Simulation summary

compound  space group  theory  result
TlFeVS3  P21/m, No. 11  r2SCAN  energy offset ΔE to the next same-spin valence band 0.13 eV
Li3MnSiO4(CO3)  P21/m, No. 11  r2SCAN+U  average Bader charge of Li 0.91 e; average Bader charge of Mn 1.88 e; average Bader charge of Si 3.31 e; average Bader charge of C 2.35 e; average Bader charge of O -1.47 e